With r2SCAN, we obtain for Mo3PbO8 (Immm) a Mo–neighbour distance averaged over the 6 closest atoms of 2.018 Å.
With r2SCAN, we obtain for Mo2As3 (C2/m) a Mo–neighbour distance averaged over the 6 closest atoms of 2.558 Å.